Calculated properties

[r2SCAN-D4//ωB97X-D3(BJ)] gas-phase reaction WCl5 + SiH(OSiH3)3 → WHCl4 + SiCl(OSiH3)3, second reactant: a molecular model of a hydride; surface modeled: silica (remark: not checked against measurements; strong spin-orbit coupling is left out): enthalpic barrier at 298 K from infinitely separated reactants along the doublet reaction path = 40.8 kJ/mol
[CCSD(T)//PBE0-D3(BJ)] gas-phase reaction SbH2(NEtMe) → SbH2(NHMe) + C2H4 (remark: not checked against measurements): one-step enthalpic barrier at 298 K = 260.0 kJ/mol
[PBE0-D3(BJ)] gas-phase reaction BMe2(OtBu) → BMe2(OH) + Me2C=CH2 (remark: not checked against measurements): one-step enthalpic barrier at 298 K = 219.4 kJ/mol, one-step activation entropy at 298 K and 1 bar = 24 J/(mol K)
[CCSD(T)//PBE0-D3(BJ)] gas-phase reaction GeH3(NHMe) → GeH2 + MeNH2 (remark: not checked against measurements): one-step enthalpic barrier at 298 K = 227.1 kJ/mol
[PBE0-D3(BJ)//ωB97X-D3(BJ)] SnCl3 + HCl abstraction channel of the gas-phase H + SnCl4 reaction (remark: the same calculation in ωB97M-V missed its lab check on activation energies): enthalpic barrier at 298 K from infinitely separated reactants along the doublet reaction path = 12.2 kJ/mol
[r2SCAN-D4//ωB97X-D3(BJ)] formation of RhH(Me-amd)(OH)(CO) from Rh(Me-amd)(CO) and H2O by gas-phase oxidative addition, Me-amd: N,N'-dimethylacetamidinate (remark: the same calculation in ωB97M-V missed its lab check on activation energies): singlet TS enthalpy relative to isolated reactants (T = 298 K) = -19.5 kJ/mol
[r2SCAN-D4//PBE0-D3(BJ)] gas-phase reaction GaH2(NiPr2) → GaH2(NHiPr) + propene (remark: not checked against measurements): one-step enthalpic barrier at 298 K = 275.9 kJ/mol
[ωB97M-V//PBE0-D3(BJ)] the gas-phase reaction SiH3(NMe2) + HF → SiH3F + HNMe2 (remark: not checked against measurements; the barrier from the reactants' complex may be much higher): HTS − ΣH(separated reactants) at 298 K, one step = 2.8 kJ/mol, ΔG^‡ at 298 K, 1 bar for one step, referenced to isolated reactants = 49 kJ/mol, ΔG^‡ at 500 K, 1 bar for one step, referenced to isolated reactants = 81 kJ/mol, ΔG^‡ at 700 K, 1 bar for one step, referenced to isolated reactants = 113 kJ/mol
[r2SCAN+rVV10//PBE0-D3(BJ)] gas-phase reaction Mo(CH2CHCH2)4 → Mo(CH2CHCH2)2 + CH2CHCH2CH2CHCH2 (remark: the same calculation in ωB97M-V missed its lab check on main-group barriers; the saddle lies below the separated products; the products need a change of spin): enthalpy barrier at 298 K for one step = 127.6 kJ/mol
[ωB97M-V//PBE0-D3(BJ)] gas-phase reaction Ag(NEtMe) → AgH + MeN=CHMe (remark: not checked against measurements): one-step enthalpic barrier at 298 K = 136.5 kJ/mol, Gibbs free energy of activation at 298 K and 1 bar (one step) = 136 kJ/mol, Gibbs free energy of activation at 500 K and 1 bar (one step) = 136 kJ/mol, Gibbs free energy of activation at 700 K and 1 bar (one step) = 136 kJ/mol
[ωB97M-V//PBE0-D3(BJ)] the gas-phase reaction Al(CH3CH(CH2)CH3)2Br → AlH(CH3CH(CH2)CH3)Br + CH3C(CH2)CH3 (remark: this method missed its lab check on main-group barriers; the saddle lies below the separated products): enthalpy barrier at 298 K for one step = 110.8 kJ/mol
[r2SCAN-D4//ωB97X-D3(BJ)] homogeneous gas-phase protolytic reaction between MoF6 and HI producing MoF5I and HF (remark: the same calculation in ωB97M-V missed its lab check on activation energies): singlet TS enthalpy relative to isolated reactants (T = 298 K) = 86.6 kJ/mol
[ωB97M-V//PBE0-D3(BJ)] gas-phase reaction Ti(NEt2)4 + H2O → Ti(NEt2)3(OH) + HNEt2 (remark: not checked against measurements; the barrier from the reactants' complex may be much higher): HTS − ΣH(separated reactants) at 298 K, one step = 1.3 kJ/mol, ΔG^‡ at 298 K, 1 bar for one step, referenced to isolated reactants = 59 kJ/mol, ΔG^‡ at 500 K, 1 bar for one step, referenced to isolated reactants = 95 kJ/mol, ΔG^‡ at 700 K, 1 bar for one step, referenced to isolated reactants = 130 kJ/mol
[ωB97M(2)//PBE0-D3(BJ)] gas-phase reaction AlH2(MeCp) → AlH + cyclo[C(CH3)CHCH2CHCH] (remark: the same calculation in ωB97M-V missed its lab check on main-group barriers; a bond opens before this saddle, over an unknown barrier): enthalpy barrier at 298 K for one step = 213.6 kJ/mol
[ωB97M-V//PBE0-D3(BJ)] the gas-phase reaction BiPh3 + NH3 → BiPh2(NH2) + C6H6 (remark: not checked against measurements; the barrier from the reactants' complex may be much higher): HTS − ΣH(separated reactants) at 298 K, one step = 164.2 kJ/mol, ΔG^‡ at 298 K, 1 bar for one step, referenced to isolated reactants = 206 kJ/mol, ΔG^‡ at 500 K, 1 bar for one step, referenced to isolated reactants = 235 kJ/mol, ΔG^‡ at 700 K, 1 bar for one step, referenced to isolated reactants = 265 kJ/mol
[ωB97M(2)//PBE0-D3(BJ)] gas-phase reaction Ga(tBu)3 + NH3 → Ga(tBu)2(NH2) + isobutane (remark: not checked against measurements; the barrier from the reactants' complex may be much higher): HTS − ΣH(separated reactants) at 298 K, one step = 65.3 kJ/mol
[CCSD(T)//ωB97X-D3(BJ)] gas-phase reaction TiCl4 + cyclo[CH2SiH2CH2SiH2] → Ti(CH2SiH2CH2SiH2Cl)Cl3, second reactant: a molecular model of a carbosilane ring of two Si; surface modeled: a low-k organosilicate (remark: not checked against measurements; another of the model's groups binds in the highest saddle, which may lie too low; its basis overbinds saddles with such heavy atoms, so the barrier is probably too low): singlet TS enthalpy relative to isolated reactants (T = 298 K) = 125.0 kJ/mol
[PBE0-D3(BJ)//ωB97X-D3(BJ)] gas-phase oxygen atom transfer reaction RhCl(PF3) + N2O → RhOCl(PF3) + N2 (remark: the same calculation in ωB97M-V missed its lab check on activation energies): enthalpic barrier at 298 K from infinitely separated reactants along the triplet reaction path = 68.5 kJ/mol
[ωB97M(2)//PBE0-D3(BJ)] gas-phase reaction Hf(OiPr)4 + NH3 → Hf(NH2)(OiPr)3 + iPrOH (remark: not checked against measurements; the saddle lies below the separated products; the barrier from the reactants' complex may be much higher): HTS − ΣH(separated reactants) at 298 K, one step = 37.6 kJ/mol
[PBE0-D3(BJ)//ωB97X-D3(BJ)] reaction Hf(N(CH3)2)4(g) + SiH4(g) → Hf(N(CH3)2)3(SiH3)(g) + HN(CH3)2(g) (remark: not checked against measurements): singlet TS enthalpy relative to isolated reactants (T = 298 K) = 87.4 kJ/mol
[CCSD(T)//PBE0-D3(BJ)] gas-phase reaction Co(MeCp)(chd) + H2 → CoH(chd) + MeCpH, chd: 1,3-cyclohexadiene (remark: not checked against measurements; the saddle lies below the separated products; a large T1 diagnostic; the products need a change of spin; oxidative addition wasn't searched): HTS − ΣH(separated reactants) at 298 K, one step = 202.9 kJ/mol
[ωB97M-V//ωB97X-D3(BJ)] the gas-phase oxidative addition Rh(acac)(CO) + H2O → RhH(acac)(OH)(CO), acac: acetylacetonate (remark: this method missed its lab check on activation energies): singlet TS enthalpy relative to isolated reactants (T = 298 K) = 15.4 kJ/mol
[PBE0-D3(BJ)//ωB97X-D3(BJ)] exchange reaction MoCl5(g) + Si2H6(g) → MoHCl4(g) + SiH3SiH2Cl(g) (remark: not checked against measurements): enthalpic barrier at 298 K from infinitely separated reactants along the doublet reaction path = 39.5 kJ/mol
[r2SCAN-D4//ωB97X-D3(BJ) (ωB97X-V for some structures)] the gas-phase reaction Ru(cymene) + Si(OH)4 → RuH(OSi(OH)3)(cymene), second reactant: a molecular model of a silanol, in a model with no Si-H; surface modeled: silica; cymene: p-cymene (remark: not checked against measurements; another of the model's groups binds in the highest saddle, which may lie too low): enthalpic barrier at 298 K from infinitely separated reactants along the triplet reaction path = -22.0 kJ/mol
[r2SCAN-D4//PBE0-D3(BJ)] gas-phase reaction InEt3 + HF → InEt2F + C2H6 (remark: not checked against measurements; the reactants first form a complex; the barrier from the reactants' complex may be much higher): HTS − ΣH(separated reactants) at 298 K, one step = -25.1 kJ/mol
[PW6B95-D3(BJ)//ωB97X-D3(BJ)] SiHCl2 + OH abstraction channel of the gas-phase O + SiH2Cl2 reaction (remark: the same calculation in ωB97M-V missed its lab check on activation energies): enthalpic barrier at 298 K from infinitely separated reactants along the triplet reaction path = -7.7 kJ/mol
[PBE0-D3(BJ)//ωB97X-D3(BJ)] gas-phase reaction Al(CH3CH(CH3)O)(CH3)2 + SiH3OH → Al(CH3CH(CH3)O)(OSiH3)(CH3) + CH4, second reactant: a molecular model of a lone silanol, in its smallest model; surface modeled: silica (remark: not checked against measurements): singlet TS enthalpy relative to isolated reactants (T = 298 K) = -27.9 kJ/mol
[r2SCAN-D4//PBE0-D3(BJ)] gas-phase reaction GaH2(SH) → GaH + H2S (remark: not checked against measurements): one-step enthalpic barrier at 298 K = 213.3 kJ/mol
[ωB97M-V//PBE0-D3(BJ)] gas-phase reaction SiH3(NEt2) → SiH(NEt2) + H2 (remark: this method missed its lab check): one-step enthalpic barrier at 298 K = 250.2 kJ/mol, Gibbs free energy of activation at 298 K and 1 bar (one step) = 251 kJ/mol, Gibbs free energy of activation at 500 K and 1 bar (one step) = 251 kJ/mol, Gibbs free energy of activation at 700 K and 1 bar (one step) = 251 kJ/mol
[r2SCAN-D4//PBE0-D3(BJ)] gas-phase reaction TiCp2Cl2 + H2O → TiCp2Cl(OH) + HCl (remark: not checked against measurements; the barrier from the reactants' complex may be much higher): HTS − ΣH(separated reactants) at 298 K, one step = 77.4 kJ/mol
[ωB97M-V//ωB97X-D3(BJ)] gas-phase oxidative addition WCp2 + SiH2Cl2 → WH(SiHCl2)Cp2 (remark: this method missed its lab check on activation energies; part of the path wasn't followed, so the barrier may be higher; strong spin-orbit coupling is left out): enthalpic barrier at 298 K from infinitely separated reactants along the triplet reaction path = 1.5 kJ/mol
[PBE0-D3(BJ)] gas-phase reaction In(OiPr)3 + H2O → In(OH)(OiPr)2 + iPrOH (remark: not checked against measurements; the saddle lies below the separated products; the reactants first form a complex; the barrier from the reactants' complex may be much higher): HTS − ΣH(separated reactants) at 298 K, one step = -54.0 kJ/mol, S(TS) − ΣS(separated reactants) at 298 K and 1 bar, one step = -148 J/(mol K)